DFT results

Crystal  Case  Method  Remark  Result
non-crystalline SiO$_2$ with 4.1 surface OH groups per square nanometer  reaction O-H* + AlMe2(OiPr) → O-AlMe2* + iPrOH (AlMe2(OiPr) = isopropoxodimethylaluminium) at a full inhibitor layer of bis(dimethylamino)dimethylsilane (bound by SiMe2(NMe2)2 + H* → SiC4H12N* + C2H7N; 2.1 per nm²), cell footprint 1.45 nm², gas pressure set to 10 Pa  transition-state theory on HSE06-D3(BJ)//r2SCAN+rVV10  not checked against measurements; from a constrained structure, not a true saddle; one patch of a glass that a learned potential made; the slab has a lower form; the top may be a constrained point on the way into the layer; with estimated vibrations  log10 of the net rate per site in s⁻¹ at 150 °C, for this reaction in the absence of competing ones 3.8; log10 of the net rate per site in s⁻¹ at 250 °C, for this reaction in the absence of competing ones 2.5; log10 of the net rate per site in s⁻¹ at 350 °C, for this reaction in the absence of competing ones 1.6
non-crystalline Al$_2$O$_3$ with 7.2 surface OH groups per square nanometer  reaction O-H* + MoO2Cl2 → O-MoO2Cl* + HCl at a full inhibitor layer of trichloro(propyl)silane (bound by Si(nPr)Cl3 + H* → SiC3H7Cl2* + HCl; 2.7 per nm²), cell footprint 1.11 nm², gas pressure set to 10 Pa  transition-state theory on rev-vdW-DF2//r2SCAN+rVV10  not checked against measurements; from a constrained structure, not a true saddle; one patch of a glass that a learned potential made; the separated products may be too high; the slab has a lower form; with estimated vibrations  log10 of the net rate per site in s⁻¹ at 250 °C, for this reaction in the absence of competing ones -6.3; log10 of the net rate per site in s⁻¹ at 400 °C, for this reaction in the absence of competing ones -5.2; log10 of the net rate per site in s⁻¹ at 550 °C, for this reaction in the absence of competing ones -4.4
clean W(110) surface  reaction C6H6N* + NH3 → aniline + NH2* at a full inhibitor layer of aniline (bound by aniline → C6H6N* + ½ H2; 2.0 per nm²), cell footprint 1.48 nm², gas pressure set to 10 Pa  transition-state theory on r2SCAN+rVV10  this method missed its lab check on layers' densities and losses; a higher saddle may lie on the way; the reference surface relaxed to a lower form  log10 of the net rate per site in s⁻¹ at 150 °C, for this reaction in the absence of competing ones -15.4; log10 of the net rate per site in s⁻¹ at 250 °C, for this reaction in the absence of competing ones -11.1; log10 of the net rate per site in s⁻¹ at 350 °C, for this reaction in the absence of competing ones -8.2; log10 of the net rate per site in s⁻¹ at 450 °C, for this reaction in the absence of competing ones -6.1
amorphous HfO2 with 6.7 OH per nm²  reaction O-[C3H9Si]* + MoO2Cl2 → O-MoOCl2(O[C3H9Si])* at a full inhibitor layer of (dimethylamino)trimethylsilane (bound by SiMe3(NMe2) + H* → SiC3H9* + C2H7N; 2.5 per nm²), less one molecule per cell,, 1.19 nm² cell, gas at 10 Pa  transition-state theory on r2SCAN+rVV10  not checked against measurements; one patch of a glass that a learned potential made; with estimated vibrations  log10 of the net rate per site in s⁻¹ at 250 °C, for this reaction in the absence of competing ones -8.0; log10 of the net rate per site in s⁻¹ at 400 °C, for this reaction in the absence of competing ones -5.9; log10 of the net rate per site in s⁻¹ at 550 °C, for this reaction in the absence of competing ones -5.4
bare Ru(0001)  reaction HfCl4 → HfCl3* + Cl* at a full inhibitor layer of trimethoxy(propyl)silane (bound by Si(nPr)(OMe)3 → SiC6H15O3* + ½ H2; 1.9 per nm²), 1.57 nm² cell, gas at 10 Pa  transition-state theory on rev-vdW-DF2//r2SCAN+rVV10  not checked against measurements; from a constrained structure, not a true saddle; the inhibitors move aside, over an unknown barrier; the top may be a constrained point on the way into the layer; with estimated vibrations  log10 of the net rate per site in s⁻¹ at 150 °C, for this reaction in the absence of competing ones -1.5; log10 of the net rate per site in s⁻¹ at 250 °C, for this reaction in the absence of competing ones -1.1; log10 of the net rate per site in s⁻¹ at 350 °C, for this reaction in the absence of competing ones -1.0
β-Si3N4(0001) with 6.0 OH and 6.0 NH per nm², carrying the product of O-H* + MoO2(acac)2 → O-MoO2(acac)* + Hacac  reaction MoO2(acac)* + H2 → MoHO(OH)(acac)*, cell footprint 1.50 nm², gas pressure set to 10 Pa  transition-state theory on HSE06-D3(BJ)//r2SCAN+rVV10  not checked against measurements; the product can fall back, so it assumes a further step that takes 1 s; the slab has a lower form; with estimated vibrations  log10 of the net rate per site in s⁻¹ at 150 °C, for this reaction in the absence of competing ones -16.5; log10 of the net rate per site in s⁻¹ at 250 °C, for this reaction in the absence of competing ones -14.8; log10 of the net rate per site in s⁻¹ at 350 °C, for this reaction in the absence of competing ones -14.3; log10 of the net rate per site in s⁻¹ at 450 °C, for this reaction in the absence of competing ones -14.0
clean Mo(110) surface  reaction MoOCl4 → MoOCl3* + Cl* at a full inhibitor layer of acetylacetone (enol) (bound by Hacac → C5H7O2* + ½ H2; 3.3 per nm²), cell footprint 1.54 nm², gas pressure set to 10 Pa  transition-state theory on rev-vdW-DF2//r2SCAN+rVV10  not checked against measurements; a product has no bond to the surface, and might desorb; an unconfirmed saddle; each molecule is taken to wait as the bound ion; the adsorbed precursor is ionized, so this holds only at about one per cell; the product can fall back, so it assumes a further step that takes 1 s; with estimated vibrations  log10 of the net rate per site in s⁻¹ at 250 °C, for this reaction in the absence of competing ones -4.3; log10 of the net rate per site in s⁻¹ at 400 °C, for this reaction in the absence of competing ones -4.5; log10 of the net rate per site in s⁻¹ at 550 °C, for this reaction in the absence of competing ones -6.1